Computed values

At the r2SCAN+U level, Ga2AlCrO6 in R3 shows a highest phonon frequency ω$_{max}$ of 745 cm⁻¹, a highest zone-center longitudinal optical phonon frequency of 745 cm⁻¹, a centroid of the phonon DOS of 424 cm⁻¹, a θ$_D$ (from mean phonon frequency) of 813 K, a maximum phonon gap width Δω$_{max}$ of 0 cm⁻¹ and an energy of zero-point lattice vibrations of 78.8 meV per atom.
At the r2SCAN level, orthorhombic PtCuPS$_2$ in Cmc2$_1$ (remark: may be too low, without LO-TO splitting) shows a highest phonon frequency ω$_{max}$ of 489 cm⁻¹.
At the r2SCAN level, Cs2TeO4 in Pnma (remark: has imaginary modes) shows a highest phonon frequency ω$_{max}$ of 826 cm⁻¹ and a highest zone-center longitudinal optical phonon frequency of 826 cm⁻¹.
At the r2SCAN+U level, monoclinic MnCa$_5$O$_6$ in C2/m shows a highest phonon frequency ω$_{max}$ of 566 cm⁻¹, a highest zone-center longitudinal optical phonon frequency of 557 cm⁻¹, a centroid of the phonon DOS of 290 cm⁻¹, a θ$_D$ (from mean phonon frequency) of 556 K, a maximum phonon gap width Δω$_{max}$ of 0 cm⁻¹ and an energy of zero-point lattice vibrations of 53.9 meV per atom.
At the r2SCAN level, zircon-type dysprosium arsenate shows a highest phonon frequency ω$_{max}$ of 945 cm⁻¹, a highest zone-center longitudinal optical phonon frequency of 938 cm⁻¹, a centroid of the phonon DOS of 390 cm⁻¹, a θ$_D$ (from mean phonon frequency) of 749 K, a maximum phonon gap width Δω$_{max}$ of 259 cm⁻¹ and an energy of zero-point lattice vibrations of 72.6 meV per atom.
At the r2SCAN level, Ca3P3N7 in P2/c shows a highest phonon frequency ω$_{max}$ of 1215 cm⁻¹, a highest zone-center longitudinal optical phonon frequency of 1215 cm⁻¹, a centroid of the phonon DOS of 496 cm⁻¹, a θ$_D$ (from mean phonon frequency) of 952 K, a maximum phonon gap width Δω$_{max}$ of 107 cm⁻¹ and an energy of zero-point lattice vibrations of 92.3 meV per atom.
At the r2SCAN+rVV10 level, beta-indium monoselenide shows a highest phonon frequency ω$_{max}$ of 229 cm⁻¹, a centroid of the phonon DOS of 131 cm⁻¹, a θ$_D$ (from mean phonon frequency) of 252 K, a maximum phonon gap width Δω$_{max}$ of 38 cm⁻¹, an energy of zero-point lattice vibrations of 24.4 meV per atom and a gravimetric heat capacity at constant volume (298 K) of 0.247 J/g·K. Measurements on InSe (hexagonal) find a Debye temperature of 190 K.
At the r2SCAN level, triclinic ordered Ga$_{1.5}$Al$_{0.5}$O$_3$ in P$\bar{1}$ shows a highest phonon frequency ω$_{max}$ of 823 cm⁻¹, a highest zone-center longitudinal optical phonon frequency of 816 cm⁻¹, a centroid of the phonon DOS of 419 cm⁻¹, a θ$_D$ (from mean phonon frequency) of 804 K, a maximum phonon gap width Δω$_{max}$ of 0 cm⁻¹ and an energy of zero-point lattice vibrations of 78.0 meV per atom.
According to r2SCAN+U, orthorhombic VMg$_2$CaF$_8$ in Cmmm has a highest phonon frequency ω$_{max}$ of 612 cm⁻¹, a highest zone-center longitudinal optical phonon frequency of 612 cm⁻¹, a centroid of the phonon DOS of 292 cm⁻¹, a θ$_D$ (from mean phonon frequency) of 561 K, a maximum phonon gap width Δω$_{max}$ of 0 cm⁻¹ and an energy of zero-point lattice vibrations of 54.3 meV per atom.
At the r2SCAN+rVV10 level, tetragonal BiCa$_2$Sr$_2$SbO in I4mm shows a highest phonon frequency ω$_{max}$ of 378 cm⁻¹, a highest zone-center longitudinal optical phonon frequency of 338 cm⁻¹, a centroid of the phonon DOS of 151 cm⁻¹, a θ$_D$ (from mean phonon frequency) of 289 K, a maximum phonon gap width Δω$_{max}$ of 0 cm⁻¹ and an energy of zero-point lattice vibrations of 28.1 meV per atom.
According to r2SCAN, monoclinic Ca$_2$MgB$_2$O$_6$ in C2/m has a highest phonon frequency ω$_{max}$ of 1440 cm⁻¹, a highest zone-center longitudinal optical phonon frequency of 1440 cm⁻¹, a centroid of the phonon DOS of 496 cm⁻¹, a θ$_D$ (from mean phonon frequency) of 952 K, a maximum phonon gap width Δω$_{max}$ of 230 cm⁻¹ and an energy of zero-point lattice vibrations of 92.3 meV per atom.
At the r2SCAN+rVV10 level, 1T-HfTe2 in P-3m1 (remark: may be too low, without LO-TO splitting) shows a highest phonon frequency ω$_{max}$ of 189 cm⁻¹.
At the r2SCAN level, orthorhombic AlPtSc in Pnma shows a highest phonon frequency ω$_{max}$ of 342 cm⁻¹, a centroid of the phonon DOS of 191 cm⁻¹, a θ$_D$ (from mean phonon frequency) of 366 K, a maximum phonon gap width Δω$_{max}$ of 40 cm⁻¹, an energy of zero-point lattice vibrations of 35.4 meV per atom and a gravimetric heat capacity at constant volume (298 K) of 0.258 J/g·K.
At the r2SCAN+rVV10 level, trigonal ytterbium(II) iodide in P$\bar{3}$m1 shows a highest phonon frequency ω$_{max}$ of 136 cm⁻¹, a highest zone-center longitudinal optical phonon frequency of 134 cm⁻¹, a centroid of the phonon DOS of 79 cm⁻¹, a θ$_D$ (from mean phonon frequency) of 152 K, a maximum phonon gap width Δω$_{max}$ of 13 cm⁻¹ and an energy of zero-point lattice vibrations of 14.7 meV per atom.
At the r2SCAN level, orthorhombic K$_2$AlF$_5$·H$_2$O in Cmcm shows a highest phonon frequency ω$_{max}$ of 3639 cm⁻¹, a highest zone-center longitudinal optical phonon frequency of 3639 cm⁻¹, a centroid of the phonon DOS of 544 cm⁻¹, a θ$_D$ (from mean phonon frequency) of 1043 K, a maximum phonon gap width Δω$_{max}$ of 1870 cm⁻¹ and an energy of zero-point lattice vibrations of 101.1 meV per atom.
According to r2SCAN+rVV10, cubic AgSrBaSb in F$\bar{4}$3m has a highest phonon frequency ω$_{max}$ of 131 cm⁻¹, a highest zone-center longitudinal optical phonon frequency of 129 cm⁻¹, a centroid of the phonon DOS of 77 cm⁻¹, a θ$_D$ (from mean phonon frequency) of 148 K, a maximum phonon gap width Δω$_{max}$ of 0 cm⁻¹ and an energy of zero-point lattice vibrations of 14.3 meV per atom.
At the r2SCAN level, LiAl(CN2)2 in Pbcn shows a highest phonon frequency ω$_{max}$ of 2315 cm⁻¹, a centroid of the phonon DOS of 620 cm⁻¹, a θ$_D$ (from mean phonon frequency) of 1190 K, a maximum phonon gap width Δω$_{max}$ of 707 cm⁻¹, an energy of zero-point lattice vibrations of 115.3 meV per atom and a gravimetric heat capacity at constant volume (298 K) of 1.09 J/g·K.
At the r2SCAN level, β-lithium sulfate shows a highest phonon frequency ω$_{max}$ of 1227 cm⁻¹, a highest zone-center longitudinal optical phonon frequency of 1227 cm⁻¹, a centroid of the phonon DOS of 507 cm⁻¹, a θ$_D$ (from mean phonon frequency) of 973 K, a maximum phonon gap width Δω$_{max}$ of 330 cm⁻¹ and an energy of zero-point lattice vibrations of 94.3 meV per atom.
At the r2SCAN+rVV10 level, hexagonal SnNaP in P6$_3$mc shows a highest phonon frequency ω$_{max}$ of 326 cm⁻¹, a centroid of the phonon DOS of 166 cm⁻¹, a θ$_D$ (from mean phonon frequency) of 319 K, a maximum phonon gap width Δω$_{max}$ of 70 cm⁻¹, an energy of zero-point lattice vibrations of 30.9 meV per atom and a gravimetric heat capacity at constant volume (298 K) of 0.405 J/g·K.
At the r2SCAN level, tetragonal SmSF in P4/nmm shows a highest phonon frequency ω$_{max}$ of 421 cm⁻¹, a highest zone-center longitudinal optical phonon frequency of 416 cm⁻¹, a centroid of the phonon DOS of 215 cm⁻¹, a θ$_D$ (from mean phonon frequency) of 413 K, a maximum phonon gap width Δω$_{max}$ of 12 cm⁻¹ and an energy of zero-point lattice vibrations of 40.1 meV per atom.
According to r2SCAN, orthorhombic hafnium(IV) sulfate in Pnma has a highest phonon frequency ω$_{max}$ of 1364 cm⁻¹, a highest zone-center longitudinal optical phonon frequency of 1364 cm⁻¹, a centroid of the phonon DOS of 526 cm⁻¹, a θ$_D$ (from mean phonon frequency) of 1010 K, a maximum phonon gap width Δω$_{max}$ of 366 cm⁻¹ and an energy of zero-point lattice vibrations of 97.9 meV per atom.
At the r2SCAN level, monoclinic PaCrSr$_2$S$_6$ in P2$_1$/c shows a highest phonon frequency ω$_{max}$ of 394 cm⁻¹, a centroid of the phonon DOS of 186 cm⁻¹, a θ$_D$ (from mean phonon frequency) of 357 K, a maximum phonon gap width Δω$_{max}$ of 38 cm⁻¹, an energy of zero-point lattice vibrations of 34.6 meV per atom and a gravimetric heat capacity at constant volume (298 K) of 0.354 J/g·K.
At the r2SCAN level, orthorhombic barium tetratitanate in Pmmn shows a highest phonon frequency ω$_{max}$ of 948 cm⁻¹, a highest zone-center longitudinal optical phonon frequency of 948 cm⁻¹, a centroid of the phonon DOS of 368 cm⁻¹, a θ$_D$ (from mean phonon frequency) of 706 K, a maximum phonon gap width Δω$_{max}$ of 0 cm⁻¹ and an energy of zero-point lattice vibrations of 68.4 meV per atom.
At the r2SCAN+rVV10 level, HgZnSe2 in P-4m2 shows a highest phonon frequency ω$_{max}$ of 223 cm⁻¹, a highest zone-center longitudinal optical phonon frequency of 223 cm⁻¹, a centroid of the phonon DOS of 128 cm⁻¹, a θ$_D$ (from mean phonon frequency) of 245 K, a maximum phonon gap width Δω$_{max}$ of 0 cm⁻¹ and an energy of zero-point lattice vibrations of 23.7 meV per atom.
At the r2SCAN+rVV10 level, Ca3TeS2 in P-3m1 shows a highest phonon frequency ω$_{max}$ of 321 cm⁻¹, a highest zone-center longitudinal optical phonon frequency of 321 cm⁻¹, a centroid of the phonon DOS of 175 cm⁻¹, a θ$_D$ (from mean phonon frequency) of 335 K, a maximum phonon gap width Δω$_{max}$ of 0 cm⁻¹ and an energy of zero-point lattice vibrations of 32.5 meV per atom.
At the r2SCAN level, monoclinic AuLa$_2$As$_2$O in C2/m (remark: has imaginary modes; may be too low, without LO-TO splitting) shows a highest phonon frequency ω$_{max}$ of 391 cm⁻¹.
According to r2SCAN, potassium nitrate-IV has a highest phonon frequency ω$_{max}$ of 1486 cm⁻¹, a highest zone-center longitudinal optical phonon frequency of 1486 cm⁻¹, a centroid of the phonon DOS of 486 cm⁻¹, a θ$_D$ (from mean phonon frequency) of 932 K, a maximum phonon gap width Δω$_{max}$ of 514 cm⁻¹ and an energy of zero-point lattice vibrations of 90.3 meV per atom.
At the r2SCAN+U level, monoclinic W$_2$CrLiO$_8$ in C2/c shows a highest phonon frequency ω$_{max}$ of 932 cm⁻¹, a highest zone-center longitudinal optical phonon frequency of 927 cm⁻¹, a centroid of the phonon DOS of 409 cm⁻¹, a θ$_D$ (from mean phonon frequency) of 784 K, a maximum phonon gap width Δω$_{max}$ of 14 cm⁻¹ and an energy of zero-point lattice vibrations of 76.0 meV per atom.
According to r2SCAN, cubic InBi$_3$Ba$_4$O$_{12}$ in Im$\bar{3}$m (remark: has imaginary modes; may be too low, without LO-TO splitting) has a highest phonon frequency ω$_{max}$ of 640 cm⁻¹.
At the r2SCAN level, trigonal ZnCaSrF$_6$ in P$\bar{3}$1c shows a highest phonon frequency ω$_{max}$ of 471 cm⁻¹ and a highest zone-center longitudinal optical phonon frequency of 471 cm⁻¹.
At the r2SCAN level, monoclinic sodium aluminum fluoride in P2$_1$/c shows a highest phonon frequency ω$_{max}$ of 683 cm⁻¹, a highest zone-center longitudinal optical phonon frequency of 683 cm⁻¹, a centroid of the phonon DOS of 289 cm⁻¹, a θ$_D$ (from mean phonon frequency) of 554 K, a maximum phonon gap width Δω$_{max}$ of 96 cm⁻¹ and an energy of zero-point lattice vibrations of 53.7 meV per atom.
At the r2SCAN level, hexagonal Hg$_3$AsS$_4$Br in P6$_3$mc shows a highest phonon frequency ω$_{max}$ of 383 cm⁻¹, a centroid of the phonon DOS of 154 cm⁻¹, a θ$_D$ (from mean phonon frequency) of 296 K, a maximum phonon gap width Δω$_{max}$ of 83 cm⁻¹, an energy of zero-point lattice vibrations of 28.7 meV per atom and a gravimetric heat capacity at constant volume (298 K) of 0.237 J/g·K.